First-principles data

DFT-HSE06 gives hexagonal GaAlNp (P6/mmm) (P6/mmm-type order, 40% pairs of dissimilar atoms) a magnetic moment of 1.46 μB per atom.